Computed values

| crystal | case | theory | remark | avg. Hf polar shift ∥ a [Å] | mean polar off-centring of hafnium along the b axis [Å] | average polar shift of Hf in the c direction [Å] | ionic polarization calculated from formal charges [μC/cm2] |
|---|---|---|---|---|---|---|---|
| perovskite SrHfO3 supercell of 8 formula units with 1 Hf replaced by Zn and 1 O removed | minimum-energy configuration among those sampled, fully optimized, P1 symmetry, a ≤ b ≤ c in pseudocubic notation | r²SCAN+rVV10 | not checked against measurements; includes local shifts around the defects | 0.036 | 0.012 | 0.006 | 4.7 |